Simulation summary

According to rev-vdW-DF2, an ordered monolayer of the carboxylic acid C12H24O2 (R-COOH → RCOO* + H*, R = undecyl, H* on a surface anion) on clean rutile SnO₂ (110) surface (remark: not checked against measurements; sensitive to the slab's thickness; a small difference, which magnifies errors; at one density or more, not every molecule is bonded to the surface; at one density or more, protons moved, so the layer isn't quite the equation's product) has a reaction energy ΔEr per molecule inserted into the monolayer (from 3.11 to 4.66 molecules/nm², negative if downhill) of -1.8 eV.
According to PW6B95-D3(BJ)//ωB97X-D3(BJ), the metathesis reaction GeCl₄ + In(CH₃)₃ → GeCl₃CH₃ + In(CH₃)₂Cl in the gas phase (remark: not checked against measurements) has a ΔH‡(298 K) relative to separated reactants on the singlet surface of 59.6 kJ mol⁻¹.
At the optB88-vdW//rev-vdW-DF2 level, AlI* → Al* + I* on Al/Co-terminated CoAl(110) with 6.6 O/nm² preadsorbed (cell cross-section 0.91 nm^2) (remark: the same calculation in rev-vdW-DF2 missed its lab check on clean surfaces' barriers) shows an ETS − EIS, with the adsorbed reactant as initial state of 0.83 eV and a transition-state energy relative to the separately adsorbed products of 0.42 eV.
At the r2SCAN+rVV10 level, a gain peak (mostly the O-H stretch of hydrogen-bonded OH bonded to Si; the lower in wavenumber of 2 such) in the infrared difference spectrum (after less before, reacting groups only, field normal to the surface, 20 cm-1 line width) of the step O-H* + SiMe3(OEt) → O-SiMe2(OEt)* + CH4 on SiO₂(101) (α-cristobalite, 4.9 single silanols/nm²) (supercell cross-section 1.6 nm²) (remark: not checked against measurements; the product may have lower forms) shows an IR intensity gained per cell (single-line equivalent at equal height) of 180 km/mol.
According to ωB97X-D3(BJ), the SiH₂F₂ + AlH₃ → SiH₃F + AlH₂F TS (ligand exchange, gas phase) (along the singlet reaction coordinate) has an absolute value of the imaginary frequency of 232 cm^-1, a Si–Al distance for the extra bond between the two reactants of 2.75 Å, a Si–Al Mayer BO (additional inter-reactant bond) of 0.21 and a sum of Hirshfeld atomic charges Σq over the fragment from reactant 1 of -0.07 e.
According to rev-vdW-DF2//r2SCAN+rVV10, the reaction O(surface) + 1/2 S2(g) → S(surface) + 1/2 O2(g) on initially bare α-Al2O3(1-102), after replacing 1.6 O per nm² by S (1.22 nm^2 surface supercell) (remark: not checked against measurements) has a mean ΔE_rxn from zero up to this coverage of 2.28 eV.
At the r²SCAN level, Zn_i at the Al-terminated core of the 30° Shockley partial in AlP in #216 (Burgers vector 1/6⟨112⟩, line along ⟨110⟩, glide plane (111), core structure: glide set, with its core atoms paired along the line, one defect per 15.5 Å of line) (remark: not checked against measurements; includes the potential of a charged line, which depends on the cell) shows a Fermi level above the bulk VBM at which the defect at the core changes between charge states +2 and +1 of 1.38 eV and a Fermi level above the bulk VBM at which the defect at the core changes between charge states +1 and 0 of 1.51 eV.
At the r2SCAN+rVV10 level, the ligand transfer F* + SnCl4 → Cl* + SnFCl3, which hands Cl to a top Zr atom (originally bonded to 5 F and 3 O) on surface-fluorinated monoclinic ZrO₂(1̄11) (F coverage: 18.0 atoms/nm²) (1.33 nm^2 surface supercell) (remark: the starting site has a lower form; the surface is metastable, as it has a lower form) shows a ΔZPE_ads (before reaction) of 0.02 eV.
According to LDA on rescaled PBEsol geometries, the step edge parallel to [011̄] (vicinal tilt toward (111)) between (211) terraces of W in #229 (non-reconstructed (533) vicinal slab, 1 ML step height, 14.6 Å terrace width) (remark: the same calculation in r2SCAN+rVV10 missed its lab check; not converged with the slab's thickness or the k-mesh; depends on the convention for the terraces' area, here their perpendicular projection) has an E_step per period along the step of 408 meV and a step formation energy β per unit length of 91.8 meV/Å.
At the rev-vdW-DF2 level, an ordered monolayer of the carboxylic acid C12H24O3 (R-COOH → RCOO* + H*, R = 11-hydroxyundecyl, H* on a surface anion) on bare m-HfO₂(001) surface (remark: this kind of calculation missed its lab check; at one density or more, includes a rearrangement of the surface) shows a most favorable packing density by energy per molecule (2.53 or 3.79) of 2.53 molecules/nm².
According to HISS, a V_N–H complex near the Al₂O₃/Al₀.₂₅Ga₀.₇₅N(0001) interface (distance from interface 1 1.5 Å, within Al₀.₂₅Ga₀.₇₅N, (0001) Ga-face in contact with Al₂O₃) (remark: one site in one model; a metastable level in HSE06; includes a wider rearrangement of the stack; its depth differs with its charge; the same calculation in HSE06 missed its lab check) has an ε(0/-1) − E_VBM, Al₀.₂₅Ga₀.₇₅N of 4.45 eV and an ε(-1/-2) − E_VBM, Al₀.₂₅Ga₀.₇₅N of 4.20 eV.
According to HSE06 on r2SCAN geometries, an O atom (bonded to 2 In and 1 Ga; 1.82 Å from the defect) at interstitial H (charge -1; as a hydroxyl; nearest metals Ga at 2.4 Å, Ga at 2.4 Å, Ga at 2.5 Å, In at 2.6 Å and Ga at 3.1 Å) in a-In-Ga-O (cation ratio In:Ga = 1:2) (remark: such values missed their lab check; a learned potential made the glass; metals trap two of the electrons, and in HSE06 such forms are almost never as stable as charge +1; includes a lasting rearrangement of the glass) has a ¹⁷O C_Q of 4.49 MHz.
According to r2SCAN+rVV10//rev-vdW-DF2, SiH₃CH₃* → SiH₂CH₃* + H* (MnP-type RhSi(011), b < a < c, Si-terminated, precovered with 12.6 Si nm⁻²) (cell cross-section 1.58 nm^2) (remark: not checked against measurements; the search may have missed a lower arrangement of the layer) has an energy of reaction with all species adsorbed separately of -0.97 eV.
At the r2SCAN+rVV10 level, a single Ta adatom on Al(111) under 3% of biaxial compression shows a nearest Al neighbor distance in the transition-state geometry of the most favorable hop of 2.52 Å, a saddle-point height over the outermost atom of the clean surface, lowest-energy hopping path of 1.84 Å and a magnitude of the adatom's Hirshfeld magnetic moment (spin only) at the easiest hop's transition state of 1.23 Bohr magnetons.
According to rev-vdW-DF2, the reaction Al(CH3)3F* → Al(CH3)3* + F* on Al/Ru-terminated RuAl(110) (remark: this method puts whole depositions too far uphill; a bond is so stretched that an adsorbate may be little more than its pieces) has an energy of reaction with all species adsorbed separately of -0.14 eV.
At the r²SCAN level, carbon trapped by the iridium vacancy in IrO₂ in #136 (carbon with 3 O in its first coordination shell) shows a closest C-O contact of 1.31 Å and a C offset from the closest perfect-lattice Ir position (a vacancy) of 1.07 Å.